Simulation summary

Within hybrid DFT (HSE06), a C vacancy near the SiO2/SiC (4H) interface on the polar faces, structure model 3 (6.4 Å into the 4H-SiC from interface 1, the Si face, (0001), of 4H-SiC against SiO2, at a site bonded to 4 Si) (remark: one site in one model; this method missed its lab check) is found to have a vertical (+2 → +1) level relative to the valence band maximum of 4H-SiC of 2.06 eV, an E_relax after vertical transition (+2 → +1) of 0.53 eV, a vertical (+1 → +2) level relative to the valence band maximum of 4H-SiC of 0.87 eV, an E_relax after vertical transition (+1 → +2) of 0.66 eV and a total mass-weighted displacement, +2/+1 of 2.1 amu^½ Å.